Calculated properties

formula & symmetry & functional & result \\
\hline
Li2TaNbRu2Ge2 & P-4m2 & r2SCAN & shortest Li–Ge bond length 2.63 Å; shortest Li–Nb bond length 2.63 Å; shortest Ru–Ge bond length 2.63 Å; shortest Ta–Ru bond length 2.63 Å \\
Ag3PuI2Cl6 & C2/m & r²SCAN+rVV10 & shortest Pu–Cl bond length 2.61 Å; shortest Ag–Cl bond length 2.78 Å; shortest Ag–I bond length 2.78 Å \\
MgTiPd2 & P4/mmm & r2SCAN & shortest Ti–Pd bond length 2.68 Å; shortest Mg–Pd bond length 2.83 Å \\
La4Bi2N & I4/mmm & r²SCAN+rVV10 & shortest La–N bond length 2.47 Å; shortest La–Bi bond length 3.34 Å \\